Simulation summary

With BLYP, we obtain for the (001) surface of NbNiAs in Pnma (7.2 Å film) a work function of 3.40 eV. Calculations on a neutral vacancy on the lanthanum sublattice in La2 O6 Ru1 Sr1 in R-3 (30-atom cell) with TPSS yield a calculated widest gap near the Fermi level of 0.570 eV and a calculated gap between filled and empty levels of 0.570 eV. With rVV10, we obtain for NbMo5Pt2 in P-4m2 a density of states within about 0.4 eV of the Fermi level of 1.066 states/eV per atom. Calculations on a neutral vacancy on the tellurium sublattice in Cu3 Nb1 Se3 Te1 in R3m (32-atom cell, from the pure elements) with PBEsol yield a formation energy of 3.47 eV. With r²SCAN+SOC, we obtain for a (1 0 0) slab of Au2 Pd8 Te1 in C2/m (6.9 Å film) a density of states within about 0.2 eV of the Fermi level of 0.748 states/eV per atom. Calculations on Au3 Ga4 Mg1 Sr2 in P-4m2 with r²SCAN yield a density of states within about 0.4 eV of the Fermi level of 0.456 states/eV per atom. With PBEsol, we obtain for Sb substituting for Se in Cd2Zn2S3Se in P2 (1 in 4) (remark: doubtful: the moment doesn't fit the electron count, so bands are partly filled on this k-mesh) a net spin moment of the cell of 0.711 μB and a largest spin moment on one atom of 0.153 μB. Calculations on chromium-site calcium in C40 chromium disilicide in P6₂22 (1 in 9) with DD-r²SCANH (remark: doubtful: the moment doesn't fit the electron count, so bands are partly filled on this k-mesh) yield a calculated gap between filled and empty levels of 0.000 eV, a net spin moment of the cell of 1 μB and a largest spin moment on one atom of 0.339 μB.